NiEuSrO2Br2 [I4mm] by r²SCAN+U => electrons per atom (filled shells, O 2p) 5.2, band centre from the valence band top (filled shells, O 2p) -4.47 eV, electrons per atom (filled shells, Br 4p) 5.5, band centre from the valence band top (filled shells, Br 4p) -5.16 eV
C6H13N3O11P2Zn2 [P-1] by r²SCAN+rVV10 => electrons per atom (filled shells, C 2p) 2.6, band centre from the valence band top (filled shells, C 2p) -5.18 eV, electrons per atom (filled shells, P 3p) 1.1, band centre from the valence band top (filled shells, P 3p) -5.03 eV, electrons per atom (filled shells, O 2p) 5.1, band centre from the valence band top (filled shells, O 2p) -2.94 eV
lead manganese neptunium oxide (PbMnNpO5) [P-1] by r²SCAN+U => electrons per atom (filled shells, Np 6d) 1.7, band centre from the valence band top (filled shells, Np 6d) -4.15 eV, electrons per atom (filled shells, Np 5f) 3.6, band centre from the valence band top (filled shells, Np 5f) -2.07 eV, electrons per atom (filled shells, O 2p) 4.7, band centre from the valence band top (filled shells, O 2p) -3.01 eV
intermetallic PdPtCuIn [Pmmm] by r²SCAN => electrons per atom (filled shells, In 5s) 1.2, band centre from the Fermi level (filled shells, In 5s) -6.44 eV, electrons per atom (filled shells, In 5p) 2.1, band centre from the Fermi level (filled shells, In 5p) -4.35 eV
V2Mn [Cmcm] by r²SCAN => electrons per atom (filled shells, V 3d) 4.0, band centre from the Fermi level (filled shells, V 3d) -1.79 eV, electrons per atom (filled shells, Mn 3d) 5.9, band centre from the Fermi level (filled shells, Mn 3d) -2.23 eV
potassium copper antimonide (K5CuSb2) [R-3m] by r²SCAN+rVV10 => electrons per atom (filled shells, Sb 5p) 4.7, band centre from the valence band top (filled shells, Sb 5p) -0.98 eV
ZnSiF6 [P-31c] by r²SCAN => electrons per atom (filled shells, Zn 3d) 10, band centre from the valence band top (filled shells, Zn 3d) -2.28 eV, electrons per atom (filled shells, Si 3p) 0.6, band centre from the valence band top (filled shells, Si 3p) -4.62 eV, electrons per atom (filled shells, F 2p) 5.7, band centre from the valence band top (filled shells, F 2p) -2.38 eV
Ba2SrTaO6 [P21/c] by r²SCAN => electrons per atom (filled shells, Ba 5p) 5.9, band centre from the Fermi level (filled shells, Ba 5p) -10.56 eV, electrons per atom (filled shells, Ta 5d) 2.4, band centre from the Fermi level (filled shells, Ta 5d) -2.96 eV, electrons per atom (filled shells, O 2p) 5.1, band centre from the Fermi level (filled shells, O 2p) -1.54 eV
ZrTi3As2P2 [P3m1] by r²SCAN => electrons per atom (filled shells, As 4p) 3.8, band centre from the Fermi level (filled shells, As 4p) -3.31 eV, electrons per atom (filled shells, P 3p) 3.8, band centre from the Fermi level (filled shells, P 3p) -4.12 eV
La2Mg3Pt2Al [Cm] by r²SCAN => electrons per atom (filled shells, La 5d) 2.5, band centre from the Fermi level (filled shells, La 5d) -2.23 eV, electrons per atom (filled shells, La 4f) 0.2, band centre from the Fermi level (filled shells, La 4f) -1.85 eV, electrons per atom (filled shells, Pt 5d) 9.1, band centre from the Fermi level (filled shells, Pt 5d) -3.66 eV
perovskite ScTbO3 by r²SCAN => electrons per atom (filled shells, Tb 5d) 1.2, band centre from the valence band top (filled shells, Tb 5d) -2.25 eV, electrons per atom (filled shells, Sc 3d) 1.2, band centre from the valence band top (filled shells, Sc 3d) -2.26 eV, electrons per atom (filled shells, O 2p) 5.0, band centre from the valence band top (filled shells, O 2p) -1.64 eV
intermetallic La2Pt5Cu5 [Pmmm] by r²SCAN => electrons per atom (filled shells, La 5d) 2.1, band centre from the Fermi level (filled shells, La 5d) -3.43 eV, electrons per atom (filled shells, La 4f) 0.2, band centre from the Fermi level (filled shells, La 4f) -2.49 eV, electrons per atom (filled shells, Pt 5d) 9.1, band centre from the Fermi level (filled shells, Pt 5d) -3.38 eV
KBSe4 [C2/c] by r²SCAN+rVV10 => electrons per atom (filled shells, K 3p) 6.0, band centre from the valence band top (filled shells, K 3p) -13.52 eV, electrons per atom (filled shells, B 2p) 2.4, electrons per atom (filled shells, Se 4p) 4.3, band centre from the valence band top (filled shells, Se 4p) -2.64 eV
RbMg4Sb2As [P4/mmm] by r²SCAN+rVV10 => electrons per atom (filled shells, As 4s) 1.8, band centre from the valence band top (filled shells, As 4s) -10.85 eV, electrons per atom (filled shells, As 4p) 5.0, band centre from the valence band top (filled shells, As 4p) -2.84 eV
Li6YbB3O9 [P21/c] by r²SCAN => electrons per atom (filled shells, O 2p) 5.1, band centre from the valence band top (filled shells, O 2p) -2.74 eV
intermetallic Cs2KTlBi2 [Ibam] by r²SCAN+rVV10 => electrons per atom (filled shells, Tl 6p) 1.8, electrons per atom (filled shells, Bi 6s) 1.7, band centre from the valence band top (filled shells, Bi 6s) -9.87 eV, electrons per atom (filled shells, Bi 6p) 4.1, band centre from the valence band top (filled shells, Bi 6p) -0.96 eV